Calculated properties

[HSE06 hybrid DFT] Sr3Ga2Cu2O5Se2 (space group I4/mmm), +1% strain along [100], no Poisson relaxation: calculated direct band gap = 0.971 eV
[GAM] NiRhF6 (space group P-31c) (remark: doubtful: it includes the strain energy of another functional's geometry): heat of formation = -1.62 eV/atom